Crystal, Case, Method, Remark, Length of the shortest titanium–nitrogen bond [Å], Maximum Ti–N bond length [Å], Ti(surface)-O(adsorbate) bond distance [Å], Ti(surface)-Al(adsorbate) bond distance [Å]
bare TiN(100), "surface Ti atom (bonded to 5 N, and to O and Al of the adsorbate; 0.1 Å below the adsorbate-free surface's top heavy atom) beside the adsorbed product of the step AlMe2(OiPr) → AlMe(OiPr)* + Me*, coverage 0.86 per nm²", r2SCAN+rVV10, the program warned about the relaxation's electronic state; the product may have lower forms, 2.00, 2.29, 2.24, 2.51